First-principles data

According to RPBE//rev-vdW-DF2, the formation of OH* and H* from H2O* on the Mo(110) slab with EtCp preadsorbed at a surface density of 2.3 nm⁻² (surface cell area 1.75 nm²) has a reverse activation barrier from the separately adsorbed products of 1.64 eV.
At the rev-vdW-DF2 level, the step SiH2Cl2* → SiH2Cl* + Cl* on Cl-precovered CsCl-type RuSi(110) (Ru/Si termination, 7.2 Cl nm⁻²) (surface cell area 0.97 nm²) (remark: this method missed its lab check on clean surfaces' barriers; the saddle has no imaginary mode on a rigid slab; the surface itself rearranges; the layer rearranges into a higher form than its reference, and a lower one may exist; the saddle is mainly another motion than the bond's breaking) shows a reverse activation barrier from the separately adsorbed products of 0.57 eV, a transition-state energy relative to the gas-phase reactant of 0.17 eV and a difference in gas-referenced transition-state energy between the covered and clean surfaces (covered − clean) of 0.93 eV.
At the RPBE//rev-vdW-DF2 level, the fragmentation of adsorbed Rh(PF3) into one Rh adatom and adsorbed PF3 on Rh(111) already carrying 6.0 P adatoms per square nanometer (surface cell area 1.01 nm²) (remark: the surface itself rearranges; the barrier may be too high, as the path starts above the reactants' lowest state) shows a reverse activation barrier from the separately adsorbed products of 0.91 eV.
According to RPBE//rev-vdW-DF2, the reaction SiH2I2* → SiH2I* + I* on Co/Si-terminated CoSi(100) precovered with 2.6 acac per nm² (1.56 nm² cell, acac: acetylacetonate) (remark: the layer rearranges into a higher form than its reference, and a lower one may exist) has a reverse activation barrier from the separately adsorbed products of 0.76 eV.